corundum-type Mg₄Nb₂O₉, Nb on the Mg site (Nb_Mg), 4d (1/3, 2/3, z) with z = 0.31 by r²SCAN with HSE06 band edges -> transition level above valence band (0/-1) 4.61 eV, transition level below conduction band (0/-1) 0.66 eV, transition level above valence band (-1/-2) 5.22 eV, transition level below conduction band (-1/-2) 0.05 eV
WZ InP, In on the P site (In_P) by DFT-HSE06 -> transition level above valence band (+2/+1) 0.23 eV
baddeleyite-type HfO₂, interstitial Ti (Tiᵢ) by r²SCAN with HSE06 band edges -> transition level above valence band (+2/+1) 4.01 eV, transition level below conduction band (+2/+1) 1.68 eV
zinc-blende BP, P self-interstitial (Pᵢ) by DD-RSH-CAM -> transition level above valence band (+1/0) 0.58 eV, transition level below conduction band (+1/0) 1.37 eV, transition level above valence band (0/-1) 1.21 eV, transition level below conduction band (0/-1) 0.74 eV
glassy Si₄N₂O₅, Si on the O site (Si_O), mean of the individual site values by DFT-r2SCAN (remark: the same calculation in HSE06 failed its lab check in oxides; a learned potential made the glass) -> transition level above valence band (+2/+1) 0.57 eV, transition level above valence band (+1/0) 1.13 eV, transition level above valence band (0/-1) 2.98 eV, transition level above valence band (-1/-2) 3.93 eV, transition level above valence band (+2/0) 0.85 eV, transition level above valence band (0/-2) 3.46 eV
Br6 K2 Se1 (P4/mnc), S-for-Br substitution (S_Br), on the 4e position, fractional coordinates 0, 0, 0.24 by DD-RSH-CAM -> transition level above valence band (+1/-1) 1.39 eV, transition level below conduction band (+1/-1) 1.82 eV
Ge1 Sb2 Te4 (R3m), Te self-interstitial (Teᵢ) by DFT-HSE06 (remark: further charges may be stable) -> transition level above valence band (0/-2) 0.09 eV, transition level below conduction band (0/-2) 0.32 eV
In2AsP (I-42d), P vacancy by DFT-HSE06 -> transition level above valence band (+3/+1) 0.09 eV, transition level below conduction band (+3/+1) 0.82 eV, transition level above valence band (+1/-1) 0.80 eV, transition level below conduction band (+1/-1) 0.11 eV